Computed values

- RaThAs2 in R-3m: r²SCAN+rVV10 6d-projected electron count per Th site in the occupied bands 2.4, 5f-projected electron count per Th site in the occupied bands 0.5, centre of gravity of the occupied Th 5f states with respect to the top of the valence band -0.76 eV, 4s-projected electron count per As site in the occupied bands 1.6, centre of gravity of the occupied As 4s states with respect to the top of the valence band -9.15 eV, 4p-projected electron count per As site in the occupied bands 4.2
- PdPt2Te4 in C2/m: r2SCAN modulus of elasticity in shear 23.5 GPa, Young's modulus E 63.9 GPa, Poisson ratio (ν) 0.36, theoretical density 9.89 g/cm3, B 69.5 GPa, elastic anisotropy index Aᵁ 0.68